[optB88-vdW on rev-vdW-DF2 geometries] pristine (100) facet of Cu, ordered monolayer of the thiol C6H5F9S (R-SH → RS* + ½ H2, R = 1H,1H,2H,2H-perfluorohexyl), 1-molecule cell, 2.25 molecules/nm² (remark: this kind of calculation missed its lab check; without the metal adatoms that real thiolates bind; such changes were mostly too negative; noisy by about 0.05 eV): Φ_coated − Φ_uncoated = -0.60 eV